Simulation summary

ZrCoGa2 [Cmcm], (001) slab, 9.5 Å film | GGA-PBEsol | surface energy 2.05 J/m2
Pd2AgB [R3m], neutral N interstitial, 28-atom cell, from the pure elements | PET-OMAD-S (machine-learned potential) | defect formation energy 1.63 eV